Calculations on ScLaLi2Te4 (P2/m) with r2SCAN+D3(BJ) yield a hole eff. mass (directional harmonic avg.) of 0.516 mₑ.